| crystal | symmetry | functional | remark | ΔE_mix vs. Cm BaAg2SiS3Se and Cm BaAg2SiTe3Se [meV atom⁻¹] |
|---|---|---|---|---|
| BaAg2SiTe2SSe | Cm, no. 8 | hybrid DFT (HSE06) | doubtful: it includes the strain energy of another functional's geometry | 13.15 |